First-principles data

| compound | case | functional | remark | thermoelectric power at room temperature and a carrier density of 1e+18 cm⁻³ [uV/K] | thermoelectric power at room temperature and a carrier density of 1e+19 cm⁻³ [uV/K] | thermoelectric power at room temperature and a carrier density of 1e+20 cm⁻³ [uV/K] | thermoelectric power at room temperature and a carrier density of 1e+21 cm⁻³ [uV/K] |
|---|---|---|---|---|---|---|---|
| cubic carnegieite NaAlSiO$_{4}$ | p-type transport | r2SCAN with spin–orbit coupling | The holes are so heavy that they may hop rather than move in bands, which the calculation assumes | 827 | 629 | 430 | 234 |